1. TiGeSi (110) (F222, orthorhombic), 4.3 Å thick: DFT-PBE mean nearest-neighbor separation 2.518 Å, film thickness t from the outermost nuclear positions 3.301 Å, minimum atomic pair distance r_min 2.502 Å
2. SnGeBi4Te8 (C2/m), sheet, 1 layer: rev-vdW-DF2 hole effective mass mh* harmonically averaged over directions 0.632 mₑ
3. cubic scandium nitride (110), 9.5 Å thick: PBE+rVV10L IP 3.41 eV
4. InGaPAs (P3m1, trigonal): DFT-PBEsol lattice parameter a 4.056 Å, c-axis length 6.743 Å
5. YScCo₄B₄ (P4/mmm, tetragonal), neutral vacant scandium site (VSc), 40 atoms per supercell: DFT-PBE DOS within ~0.4 eV of EF 0.462 states/eV per atom
6. In₂TeS (Pmn2₁, orthorhombic): PBE0@PBE theoretical electronic band gap 1.28 eV
7. MoCo, film with its surfaces parallel to the (101) planes, ≈8-Å-thick layer, film plane {111} in the underlying cubic frame, outermost Co exchanged for Ni: r²SCAN+SOC workfunction 4.90 eV
8. HfZrO4 (Pmmn), (100) surface, 3.6 Å film: GLLB-SC theoretical minimum vertical band gap 6.591 eV